Computed values

Q: What does DFT-r2SCAN give for Ba2CaMgAl2F14 (space group C2/c)?
A: The distance to the convex hull is 0.0 meV per atom, the atomization energy per atom is 5.44 eV per atom and the ρ is 4.26 g cm⁻³.
In the lab, it shows a density of 4.26 g/cm³ (usovite, calculated from X-ray cell).

Task: estimate the DFT-r2SCAN result for FrLaF4 (space group Pnma).
Answer: distance to the convex hull 0.0 meV per atom, ρ 6.47 g cm⁻³ and formation energy with SOC -3.945 eV per atom

Task: estimate the DFT-r2SCAN result for Y2Pd2O7 (space group #227).
Answer: distance to the convex hull 0.0 meV per atom, atomization energy per atom 5.45 eV per atom and ρ 6.40 g cm⁻³

Task: estimate the DFT-r2SCAN result for Sr6TiRu2O12 (space group #12).
Answer: distance to the convex hull 0.0 meV per atom, atomization energy per atom 5.65 eV per atom and ρ 5.61 g cm⁻³